SiP₄Se₇ (space group P3̄m1, No. 164) by BEEF-vdW => lowest zone-centre optic mode frequency (negative when imaginary) -150.4 cm^-1
TaHf₂VSi₄ (space group Pmmm, No. 47), at 12 GPa by PET-MAD-S 1.6 (machine-learned potential) => cell volume per atom 14.6 Å³ per atom
AlIn₃NAs₃ (space group P3m1, No. 156), -1.2% biaxial strain in the (0001) plane by DFT-r2SCAN => a 3.994 Å, lattice parameter c 13.44 Å, crystallographic density D_x 5.459 g/cc, mean distance to the closest neighbouring atom 2.393 Å, largest In–ligand distance in the first coordination shell 2.659 Å, ε_⊥ (normal to the (0001) plane) 0.808 %
NbTaK₂O₆ (space group Cm, No. 8) by DFT-r2SCAN => m_e* 0.62 m₀
Ag₃Pd (space group P6₃/mmc, No. 194) by DFT (LDA) => DOS within ~0.2 eV of E_F 0.302 states/eV per atom
AuCu3-type Pd₃Y, on the lattice of NpPd3 by DFT-HSE06 => DOS within ~0.4 eV of E_F 0.258 states/eV per atom
C₁₄H₁₀N₄Te₄ (space group P1̄, No. 2), at 1 GPa by r2SCAN+D3(BJ) => DOS within ~0.4 eV of E_F 0.117 states/eV per atom
Zn₁₂W (space group Im3̄, No. 204) by DFT-PBEsol (remark: without LO-TO splitting) => ω_max(Γ) 203 cm^-1
In3PAsSb (space group Pm) by DFT-PBEsol (remark: without LO-TO splitting) => ω_max(Γ) 304 cm^-1
Hf2MnCo3 (space group R-3m), -1.5% biaxial strain in the (0001) plane, other dimensions held by DFT (LDA) => net magnetization 0.26 μB/atom
Co8Pd3 (space group C2/m) by DFT-PBEsol => net magnetization 1.34 μB/atom
Cr₂FeSrO₈ (space group P3̄m1, No. 164), +1% uniaxial strain along [11-20] by DFT (LDA) => DOS within ~0.4 eV of E_F 0.266 states/eV per atom, spin polarisation near the Fermi level -98.41 %, highest spin moment of any atom 3.494 Bohr magnetons